First-principles data

Task: estimate the DFT-PBEsol result for a single Sn adatom on the Hf(0001) surface.
Answer: closest Hf separation at the diffusion saddle point (lowest-barrier hop) 2.88 angstrom, vertical distance above the clean surface's outermost atom at the saddle of the minimum-barrier hop 2.29 angstrom and unsigned Hirshfeld spin moment of the adatom in the transition state for the easiest hop 0.00 μ_B

Q: What does DFT (r2SCAN) give for interfacial diffusion of Mg at the Cu(111)/Ti(0001) coincidence interface (matched at 4:3 surface cells, rotated by 30°, Ti strained by -0.6% and -0.6%) (remark: this method missed its lab check; an idealized interface; may depend on the cell's width)?
A: The change in diffusion activation energy from bulk to boundary (direction of lowest activation energy) is -0.18 eV and the Qgb,min − Q_bulk + E_seg is -0.18 eV.